Calculated properties

galena (PbS) in No. 225 by PBE0 -> electronic contribution to the dielectric constant 12.5 [experiment: electronic permittivity 18.4 (rock-salt)]